Calculated properties

interstitial H at the Σ5 (310)[001] STGB in L1_2-ordered Al3Sc, one segregated atom for every 1.06 nm² of boundary | r2SCAN (remark: not checked against measurements) | lowest segregation energy relative to an interstitial site in bulk Al3Sc (negative = favored): -0.74 eV
interstitial hydrogen at the commensurate interface between Al3Sc(111) and the titanium-terminated TiN(111) surface, solute at the most stable interstitial site, one per 0.87 nm², 1:4 coincidence cell, 0° rotation, TiN strained by -3.4% and -3.4% | r2SCAN (remark: not checked against measurements; an idealized interface, with no sites tried inside the TiN) | solute segregation energy from a bulk interstitial position in Al3Sc (negative for binding): -1.42 eV